Calculated properties

We ran SevenNet-l3i5 (machine-learned potential) on RbKAgTiOF5 in Imm2 and found that its formation energy is -2.72 eV/atom.
When Rb4H4TeSSe2 in Cm is calculated with r²SCAN, the formation energy is -0.80 eV/atom.
We ran r²SCAN on MgCd3Te4 in I-42m and found that its formation energy is -0.69 eV/atom.
We ran rVV10 on SiSeS in P2/m and found that its formation energy is -0.41 eV/atom.